Computed values

Compound	Space group	Case	Theory	Remark	Result
single fluorine adatom supported on monolayer PtSe₂ in the 1T phase	-	-	r2SCAN+rVV10	-	shortest adatom–Se bond length at the global-minimum site 1.87 Å; adsorption height at the most stable site, measured from the clean surface's topmost atom 1.48 Å; Bader charge in the most favourable adsorption site -0.62 e; magnitude of the adatom's Hirshfeld magnetic moment (spin only) at the lowest-energy site 0.10 μ_B
initially clean rutile GeO₂(110) with 3.7 adsorbed HBr molecules per nm²	-	removal of one surface atom as GeBr4(g), 1.07 nm² slab cell	rev-vdW-DF2//r2SCAN+rVV10	not checked against measurements; an upper bound; sensitive to the slab's thickness	removal energy at the easiest site found, with any ligands taken from the surface 3.88 eV
wurtzite GaN	#186	calcium–zinc defect pair (Ca_{Ga}–Zn_{Ga}), charge -1, spin 1/2, about Cs symmetry, nucleus: N with 2 Ga at 1.92 Å, 1 Zn at 2.03 Å and 1 Ca at 2.23 Å, with the most spin	r2SCAN on HSE06 geometries	-	CQ(¹⁴N) 3.40 MHz; net spin within the atom's Voronoi cell 0.680 electrons
reaction AlCl3* → AlCl2* + Cl* on Al-terminated RuAl(100) precovered with 1.9 chd per nm²	-	1.61 nm² cell, chd: 1,3-cyclohexadiene	rev-vdW-DF2	this method missed its lab check on clean surfaces' barriers; the saddle has no imaginary mode on a rigid slab	forward barrier Ea,fwd, referenced to the adsorbed reactant 0.61 eV; Ea,app (from the gas-phase reactant) -2.09 eV